When SrAu$_4$P$_2$ in R$\bar{3}$m is calculated with GGA-PBEsol, the bulk modulus B is 89 GPa.

We ran HSE on GaSbAs2 in R-3m (remark: without LO-TO splitting) and found that its highest phonon wavenumber at q = 0 (without LO–TO splitting) is 181 cm-1.

We ran PBEsol+D3 on CuIn$_2$AsTe$_2$ in I$\bar{4}$m2 and found that its average volume per atom is 29.0 Å3/atom.

We ran HSE on AgLiIn$_2$Se$_4$ in I$\bar{4}$ and found that its computed E$_g$ (direct) is 1.782 eV.